Computed values

* monoclinic HfO2 (P21/c), Na on Hf's site, net spin 1 μB at charge 0 and 0 μB at charge -1, in a metastable form at charge 0: DFT (r2SCAN) (remark: from an extrapolated curve; such barriers missed their lab check, and real ones can be far lower) Marcus capture barrier (electron capture at charge 0) 2.22 eV